Simulation summary

NH3 on Br-precovered Mo(110) (3.6 Br/nm²), in-plane cell area 1.12 nm² by rev-vdW-DF2 → nearest surface Mo distance from adsorbate N 2.30 angstrom, maximum N–H bond distance in the adsorbate 1.03 angstrom